RaEuBr4 [No. 15]
functional: hybrid DFT (HSE06)
theoretical smallest direct band-gap energy Eg,dir: 2.75 eV
theoretical E_gap with SO coupling: 2.45 eV

Ra2EuBiO6 [C2/m]
functional: hybrid DFT (HSE06)
theoretical smallest direct band-gap energy Eg,dir: 3.23 eV

NiCoP4O12 [C2/c]
functional: hybrid DFT (HSE06)
theoretical smallest direct band-gap energy Eg,dir: 5.05 eV

NiO2 [R-3m]
functional: hybrid DFT (HSE06)
theoretical smallest direct band-gap energy Eg,dir: 2.89 eV
theoretical E_gap with SO coupling: 2.57 eV

Ba4RhO6 [No. 167]
functional: DFT (r2SCAN)
theoretical smallest direct band-gap energy Eg,dir: 0.23 eV

Sc2VO5 [No. 5]
functional: hybrid DFT (HSE06)
theoretical smallest direct band-gap energy Eg,dir: 2.17 eV

NaAgSn2Cl6 [R3]
functional: hybrid DFT (HSE06)
theoretical smallest direct band-gap energy Eg,dir: 4.32 eV
theoretical E_gap with SO coupling: 4.08 eV
theoretical spin-orbit-corrected direct band-gap energy: 4.13 eV

LiPm2IrO6 [No. 14]
functional: hybrid DFT (HSE06)
remark: 4f levels left out
theoretical smallest direct band-gap energy Eg,dir: 1.53 eV

LiTaO2 [No. 194]
functional: hybrid DFT (HSE06)
theoretical smallest direct band-gap energy Eg,dir: 2.71 eV
theoretical E_gap with SO coupling: 2.47 eV
theoretical spin-orbit-corrected direct band-gap energy: 2.47 eV

ZnGa2TeO6 [No. 15]
functional: hybrid DFT (HSE06)
theoretical smallest direct band-gap energy Eg,dir: 4.19 eV
theoretical E_gap with SO coupling: 4.13 eV
theoretical spin-orbit-corrected direct band-gap energy: 4.15 eV

C14H10N2OS [No. 7]
functional: r2SCAN+rVV10
theoretical smallest direct band-gap energy Eg,dir: 2.05 eV

C14H18N2O4 [No. 2]
functional: r2SCAN+rVV10
theoretical smallest direct band-gap energy Eg,dir: 3.55 eV